Formula, Space group, Case, Theory, Remark, Volume [Å³/atom]
Mg3Zr2TaZn3Sn3, P-1, P-1 order with 56% unlike pairs, GGA-PBEsol, -, 18.7
Sn2CuPd9, "P4/mmm, #123", +1% uniaxial strain along [110], r²SCAN, -, 15.5
Ru2Sc, "Fd-3m, #227", -, vdW-DF-cx, -, 15.9
Ni3Ba2O5, "Cmmm, #65", -, PET-OMat-S (machine-learned potential), doubtful: it relaxed to a cell whose proportions differ from the given one's by over 8%, 15.3
Ru6Sc2B, "Fm-3m, #225", -, PET-MAD-S 1.6 (machine-learned potential), -, 14.2
TaW2Al6, C222, -, r2SCAN+rVV10, -, 15.5
Al2Ga3P4As, "R3m, #160", -, r²SCAN, -, 20.8
Cu2PdSi, "I4/mmm, #139", -, r²SCAN, -, 12.5